1. Bi3Sb5 [Cm], Cm configuration, 58% heteroatomic pairs: SevenNet-l3i5 (machine-learned potential) Hill-averaged shear modulus GH 12.85 GPa, VRH-averaged elastic modulus E 34.71 GPa, total energy with respect to the R3m-ordered phase 1.030 meV atom⁻¹